formula; case; theory; E_surf [J/m²]
antiperovskite Sr3PbO; (100) surface plane; r2SCAN meta-GGA; 0.8